GGA-PBEsol predicts that the (11-20) surface of AlBN2 (P3m1) (7.1 Å film) has a surface formation energy of 1.18 J m-2.

GGA-PBE predicts that a (010)-oriented ordered ZnS0.8Se0.2 surface (Cm, No. 8) (5.7-Å-thick slab) (remark: doubtful: it includes the strain energy of another functional's geometry) has a surface formation energy of 0.52 J m-2.

GGA-PBE predicts that Pb substituting for Hf in HfTi4N5 (R-3m) (1 in 4) has a substitution energy E_sub of 7.81 eV.

GGA-PBEsol gives LiBeIrCu (F-43m, No. 216) a D(E) averaged from about 0.4 eV below to about 0.4 eV above EF of 0.264 states/eV per atom.